| crystal | space group | system | functional | remark | isotropic ⁹¹Zr hyperfine coupling a [MHz] |
|---|---|---|---|---|---|
| monoclinic ZrO2 | P21/c | Nb on Zr's site next to a vacancy of O, charge -2, spin 1/2, on the O site with 4 Zr at a mean 2.21 Å, about C1 symmetry, nucleus: Zr with 6 O at 2.08 to 2.26 Å, 3.2 Å from the atom with the most spin | DD-PBE0 on HSE06 geometries | hardly checked against measurements for such a metal; the isotropic part is numerically unsure by about 3 MHz; the isotropic part lacks core polarization | 16.7 |
| monoclinic HfO2 | P21/c | F on O's site next to Zr on Hf's site, charge 0, spin 1/2, on the O site with 3 Hf at a mean 2.08 Å, about C1 symmetry, nucleus: Zr with 6 O at 2.13 to 2.27 Å and 1 F at 2.22 Å, part of the defect and with the most spin | PBEsol on HSE06 geometries | hardly checked against measurements for such a metal; much of the isotropic part may be the PAW potential's error; the isotropic part is numerically unsure by about 3 MHz; the orbital term is left out, and may be large; the isotropic part lacks core polarization | 64.5 |
| wurtzite AlN | P63mc | B on Al's site next to Zr on Al's site, charge 0, spin 1/2, about C1 symmetry, nucleus: Zr with 5 N at 2.08 to 2.77 Å, part of the defect and with the most spin | HSE06 | hardly checked against measurements for such a metal; much of the isotropic part may be the PAW potential's error; the isotropic part is numerically unsure by about 3 MHz; the orbital term is left out, and may be large; the isotropic part lacks core polarization | 50.8 |
| ZrSiO4 | I41/amd, No. 141 | pair made of a vacant oxygen site and a hydrogen interstitial defect (Va_{O}–H_{i}), charge 0, spin 1/2, about Cs symmetry, nucleus: Zr with 7 O at 2.14 to 2.29 Å, with the most spin | PBEsol on HSE06 geometries | hardly checked against measurements for such a metal; this charge is never the stable one; much of the isotropic part may be the PAW potential's error; the isotropic part is numerically unsure by about 3 MHz; the orbital term is left out, and may be large; the isotropic part lacks core polarization | 28.3 |
| HfZrO4 | Pc | Al on Hf's site next to N on O's site, polar orthorhombic phase, Hf and Zr in alternate (001) planes, charge +1, spin 1/2, on the O site with 2 Hf and 1 Zr at a mean 2.11 Å, about C1 symmetry, nucleus: Zr with 6 O at 2.03 to 2.22 Å and 1 N at 2.36 Å, 2.36 Å from the atom with the most spin | HSE06 | the isotropic part is numerically unsure by about 3 MHz; the isotropic part lacks core polarization | 8.51 |
| quartz (SiO2) | P3221, No. 154 | pair made of aluminum on the silicon site and zirconium on the silicon site (Al_{Si}–Zr_{Si}), charge 0, spin 1/2, about C1 symmetry, nucleus: Zr with 4 O at 1.90 to 2.03 Å, part of the defect, 2.03 Å from the atom with the most spin | HSE06 | HSE06, which gave the structure, may spread the hole too far; the isotropic part is numerically unsure by about 3 MHz; the isotropic part lacks core polarization | 12.0 |